First-principles data

Calculations on PtGeSe (space group Pca21) with r2SCAN+rVV10 yield a heat of formation of -0.6 eV per atom.